Computed values

compound  space group  system  method  remark  result
SrGa5  P6/mmm  (11-20) surface, 9.1 Å film  r²SCAN  -  calculated bandgap 0.00 eV
In3Al2Sb5  Imm2  (100) surface, 9.0 Å film  r²SCAN+D3(BJ)-ATM  -  ionization potential 4.92 eV
ReCl2Br2  Immm  neutral Br interstitial, 30-atom cell  r²SCAN+rVV10  -  net μ_spin per cell 1 Bohr magnetons; maximum site-projected spin moment 1.180 Bohr magnetons
cubic Au1 Co4 Zr1  No. 216  neutral vacancy on the gold sublattice (VAu), 24-atom supercell  PBEsol+DMFT  -  largest local d moment surviving at long times in the paramagnet 0.706 Bohr magnetons; largest equal-time local magnetic moment of any d shell 1.564 Bohr magnetons
hexagonal In2 Mg6 Zn1  No. 189  neutral vacancy on the indium sublattice (VIn), 27-atom supercell  HSE  -  average DOS within approximately ±0.4 eV of the Fermi level 0.322 states/eV per atom
monoclinic Ag4 Ba3 Sn2(010) slab  No. 12  d_slab = 4.8 Å  HSE  -  electron work function 2.73 eV
Mg5Y  P4/mmm  (101) surface, 16.7 Å film  GGA-PBEsol  doubtful  average DOS within approximately ±0.2 eV of the Fermi level 0.756 states/eV per atom
HfVGa  Imma  Ti substituting for V, 1 in 12  r²SCAN  -  substitutional energy 0.02 eV
tetragonal Ge1 Pd5 Si1 Y2  No. 99  -  GGA-PBEsol  -  average DOS within approximately ±0.4 eV of the Fermi level 0.359 states/eV per atom; excess enthalpy over a mechanical mixture of P4/mmm Y2Pd5Si2 and P4/mmm Y2Pd5Ge2 -1.571 meV per atom
trigonal Ga1 In2 Te3  No. 164  neutral vacancy on the indium sublattice (VIn), 24-atom supercell  GGA-PBEsol  -  average DOS within approximately ±0.4 eV of the Fermi level 0.381 states/eV per atom
MoMn2Al  -  (110) film, about 8 Å thick, with In for the outermost Al  GGA-PBEsol  -  calculated bandgap 0.00 eV
Tl2HfSe3  P21/m  (010) surface, 4.0 Å film  PET-MAD-S 1.6 (machine-learned potential)  -  specific surface energy 0.29 J/m^2
monoclinic Mg2 N2 Zn1(100) slab  No. 12  d_slab = 9.3 Å  HSE  -  conduction band minimum below the vacuum level 3.25 eV
orthorhombic Cd3 La1 Mg2  No. 38  -  PET-OMat-S (machine-learned potential)  -  bulk modulus K 40 GPa
LaScBi2O6  R3  P substituting for O (site 2 of 2), 1 in 24  HSE  doubtful: two programs disagree under PBEsol  substitutional energy 4.96 eV
monoclinic Ga1 La4 Sb1  No. 15  -  MACE-MPA-0 (machine-learned potential)  -  G_Hill 16.00 GPa; polycrystalline Young's modulus (Hill) 41.42 GPa; Poisson's ratio (Voigt–Reuss–Hill average) 0.294; polycrystalline longitudinal elastic wave velocity v_l 2.875 km s⁻¹; polycrystalline transverse sound velocity 1.552 km s⁻¹; Debye characteristic temperature from elastic data 164.0 K